Calculated properties

Task: estimate the EAM (force field) result for Ni3Ag (space group Pmm2).
Answer: volume 12.9 Å³/atom

Q: What does r2SCAN give for OsU2C2 (space group I4/mmm, no. 139) (biaxially strained by +1.2% in the (001) plane)?
A: The net moment is 0.40 μB/atom.

Task: estimate the HSE06+D3(BJ) result for ZrSe3 (space group Cmcm, no. 63) (at 4.5 GPa) (remark: doubtful).
Answer: calculated smallest direct gap 0.928 eV

Q: What does N12 give for alpha-V2Mg2O7 (under uniaxial strain of -3% in the [010] direction)?
A: The energy relative to the unstrained cell is 4.784 meV/atom and the uniaxial stress, positive in tension is -4.157 GPa.

Task: estimate the r2SCAN result for Al4CaBaSe4Te4 (space group C222, no. 21).
Answer: mean electron mass 0.45 m_e

Task: estimate the SevenNet-0 (machine-learned potential) result for Ge2Sn3ZnO6 (space group P4mm, no. 99) (remark: doubtful: it includes the strain energy of another functional's geometry).
Answer: energy of formation -1.17 eV/atom

Q: What does HSE06 give for GaCuSi2O6 (space group R3, no. 146) (at 10 GPa)?
A: The volume is 8.5 Å³/atom.

Task: estimate the optB86b-vdW result for Au3RhHf2 (space group P4mm, no. 99).
Answer: density of states within about 0.2 eV of the Fermi level 0.459 states/eV per atom

Task: estimate the PBEsol result for SbIn3S4Te2 (space group Cm, no. 8).
Answer: volume 31.4 Å³/atom

Q: What does GAM give for Cs2AuBi (space group Cmcm) (+3% biaxial strain in the (100) plane)?
A: The mean electron mass is 0.19 m_e.

Task: estimate the HSE06 result for Hg2Zn2SSe3 (space group P3m1, no. 156) (biaxially strained by +1.6% in the (0001) plane).
Answer: strain normal to the (0001) plane -1.080 %

Task: estimate the r2SCAN result for Ba2RuFeO6 (space group Fm-3m) (+1.5% uniaxial strain along [111], other dimensions held).
Answer: mean distance to the nearest neighbour 2.165 Å, shortest distance from Ba to its first shell of neighbours 2.841 Å and longest distance from Ba to its first shell of neighbours 2.871 Å